DFT results

At the HSE06 ΔSCF on r2SCAN+rVV10 geometries level, a surface Ga atom (bonded to 3 O, and to 2 F of the adsorbate; 1.5 Å below the adsorbate-free surface's top heavy atom) beside reacted MoF6 (split into F5MoO (with O from the slab, on Ga) and F (on Ga)) on OH-terminated β-Ga2O3(010) with 5.8 terminal and 5.8 bridging hydroxyls per nm² (coverage 0.73 per nm²) (remark: its lab check passed, but had no case like this; other products may be lower) shows a binding energy offset of the gallium 2p3/2 photoemission peak from the substrate's own peak of 0.43 eV.